{"formula": "NbMoRuCo", "sg": "No. 216", "case": "uniaxial [111] strain of +2.4%", "xc": "AM05", "mean density of states in a window of roughly ±0.2 eV centred on EF [states/eV per atom]": 1.437, "average Fermi velocity [10⁵ m/s]": 1.734, "spin polarization ratio near the Fermi energy [%]": -21.31, "highest spin moment of any atom [μ_B]": 0.309}
{"formula": "RhCo6Pt", "sg": "No. 187", "xc": "AM05", "mean density of states in a window of roughly ±0.2 eV centred on EF [states/eV per atom]": 0.842, "spin polarization ratio near the Fermi energy [%]": -38.21, "highest spin moment of any atom [μ_B]": 1.704}
{"formula": "TiPdSi2", "sg": "No. 123", "xc": "DFT-LDA", "mean density of states in a window of roughly ±0.2 eV centred on EF [states/eV per atom]": 0.455, "average Fermi velocity [10⁵ m/s]": 4.349}
{"formula": "W2Pt4Ni3", "sg": "No. 12", "case": "uniaxial [100] strain of -1.2%", "xc": "optB86b-vdW", "mean density of states in a window of roughly ±0.2 eV centred on EF [states/eV per atom]": 0.473}
{"formula": "Hf4Si2CP", "sg": "No. 164", "xc": "optB88-vdW", "mean density of states in a window of roughly ±0.2 eV centred on EF [states/eV per atom]": 0.558}
{"formula": "MgGa6Al", "sg": "No. 123", "case": "under 2.5 GPa pressure", "xc": "r²SCAN", "mean density of states in a window of roughly ±0.2 eV centred on EF [states/eV per atom]": 0.342}
{"formula": "ordered NaZnGe0.5Sn0.5", "sg": "No. 187", "case": "at the lattice parameters of Sr2Zn2GeSn", "xc": "GGA-PBEsol", "mean density of states in a window of roughly ±0.2 eV centred on EF [states/eV per atom]": 0.545, "C11 [GPa]": 64.87, "C12 [GPa]": 28.25, "C13 [GPa]": 14.03, "C33 [GPa]": 1.34, "C44 [GPa]": 6.91}
{"formula": "WCo3Si5", "sg": "No. 119", "case": "biaxially strained by -0.8% in the (001) plane", "xc": "GGA-PBEsol", "mean density of states in a window of roughly ±0.2 eV centred on EF [states/eV per atom]": 0.275, "E(ε) − E(0) [meV atom⁻¹]": 1.543, "mean in-plane normal stress in the tension-positive convention [GPa]": -2.425}
{"formula": "ordered LaPd2Ga0.5Al1.5", "sg": "No. 115", "case": "uniaxial [001] strain of -1.2%", "xc": "r²SCAN+SOC", "mean density of states in a window of roughly ±0.2 eV centred on EF [states/eV per atom]": 0.600, "E(ε) − E(0) [meV atom⁻¹]": 0.278, "σ_uniaxial (tensile > 0) [GPa]": -0.571}
{"formula": "Zn3NbAu4", "sg": "No. 123", "xc": "GGA-PBEsol", "mean density of states in a window of roughly ±0.2 eV centred on EF [states/eV per atom]": 0.393, "GH [GPa]": 43.05, "polycrystalline Young's modulus (Hill) [GPa]": 118.3, "C11 [GPa]": 187.5, "C12 [GPa]": 139.9, "C13 [GPa]": 143.2}
{"formula": "FeTi2Ge2", "sg": "No. 127", "xc": "r²SCAN", "mean density of states in a window of roughly ±0.2 eV centred on EF [states/eV per atom]": 0.475, "spin polarization ratio near the Fermi energy [%]": -2.19, "highest spin moment of any atom [μ_B]": 2.619}
{"formula": "Sc2FeAlC", "sg": "No. 123", "xc": "DFT-LDA", "mean density of states in a window of roughly ±0.2 eV centred on EF [states/eV per atom]": 0.550, "GH [GPa]": 87.28, "polycrystalline Young's modulus (Hill) [GPa]": 218.0, "C11 [GPa]": 297.1, "C12 [GPa]": 22.93, "C13 [GPa]": 73.86}
{"formula": "SrPbCu2As2", "sg": "No. 164", "xc": "SCAN", "mean density of states in a window of roughly ±0.2 eV centred on EF [states/eV per atom]": 0.200}
{"formula": "Ta2Fe3Co", "sg": "No. 166", "case": "up-up-down spin configuration", "xc": "GGA-PBEsol", "mean density of states in a window of roughly ±0.2 eV centred on EF [states/eV per atom]": 1.418, "highest spin moment of any atom [μ_B]": 0.723, "total energy with respect to the ferromagnetically initialised state [meV per Fe atom]": 40.24}
{"formula": "Pt2Si", "sg": "P-62m", "case": "+4.5% shear strain between [1-100] and [11-20]", "xc": "HSE", "mean density of states in a window of roughly ±0.2 eV centred on EF [states/eV per atom]": 0.156}
{"formula": "Nb7Mo", "sg": "No. 123", "case": "biaxially strained by +1.5% in the (110) plane", "xc": "r²SCAN+D3(BJ)", "mean density of states in a window of roughly ±0.2 eV centred on EF [states/eV per atom]": 1.236, "mean in-plane normal stress in the tension-positive convention [GPa]": 1.940}